Simulation summary

[LC-ωPBE] N-Si2 dangling bond near the polar Al₀.₂₅Ga₀.₇₅N/Si₃N₄ interfaces, 3.3 Å into the amorphous Si3N4 from interface 2, the N face, (000-1), of Al0.25Ga0.75N against Si3N4, total charge 0, reaction: N• + H2 → N-H + H (remark: one path at one site in one model; the released atom ends up bonded, not free; an end point may not be fully relaxed; not checked against measurements): reaction energy at infinite separation of reactants and products = -0.04 eV